First-principles data

crystal & symmetry & case & experiment & functional & remark & result \\
\hline
(1 1 2)-oriented infinite-layer SrFeO$_2$ surface & - & - & - & r2SCAN meta-GGA & - & surface energy 0.89 J/m2 \\
Mg$_2$Rh$_5$BeB$_2$ & P4/mbm, #127 & - & - & r2SCAN meta-GGA & - & bulk modulus 200 GPa \\
NaCl-type BaSe & - & - & formation enthalpy = -89 kcal/mol (298.15 K) & r²SCANh & - & formation energy -2.44 eV/atom \\
(1 0 3)-oriented ZrNbCu surface & P4/nmm, #129 & - & - & r2SCAN meta-GGA & - & work function 4.18 eV \\
(0 0 1)-oriented HfFe$_6$Ga$_6$ surface & Immm, #71 & - & - & r2SCAN meta-GGA & - & surface energy 1.80 J/m2 \\
BaZn$_4$GeAs$_2$ & P4/mmm, #123 & - & - & r2SCAN meta-GGA & - & volume 21.0 Å³/atom \\
Th2S3-type Ti2O3 & Pnma & - & Ti2O3 (β, R-3c): formation enthalpy = -1520.9 kJ/mol (298 K) & r²SCAN+U & - & formation energy -3.08 eV/atom \\
Ba$_4$Ir$_2$O$_9$ & P$\bar{3}$m1, #164 & - & - & r2SCAN meta-GGA & the magnetic order is undecided & net magnetic moment 0.27 μB/atom \\
Mo3Ir & Pm-3n & (111) surface & - & DFT-LDA & - & surface energy 3.36 J/m2 \\
Mg3O(OH)4 & P-3m1 & - & - & rev-vdW-DF2 & - & formation energy -1.98 eV/atom \\
Ba5Pt2O9 & P321 & - & - & HSE06 hybrid DFT & - & volume 16.6 Å³/atom \\
NbMn$_2$NiAs$_2$ & Pmc2$_1$, #26 & - & - & r2SCAN meta-GGA & - & shear modulus 47 GPa; Young's modulus 127 GPa \\
Mg$_2$GaSbO$_6$ & R3, #146 & - & - & AFQMC on cohesion (against r²SCAN) & - & correction by AFQMC to the cohesive energy -0.02 eV per atom \\
CaCu$_4$Sn & F$\bar{4}$3m, #216 & - & - & the RPA on formation and cohesion (on r²SCAN's orbitals) & - & cohesive energy by the RPA 3.23 eV per atom \\
LiCaAs & Pnma, #62 & - & - & HSE06 hybrid DFT & - & calculated band gap 1.84 eV \\
Fe$_{11}$O$_{12}$ & P$\bar{1}$, #2 & - & - & r²SCAN+U+rVV10 & - & formation energy -1.48 eV/atom \\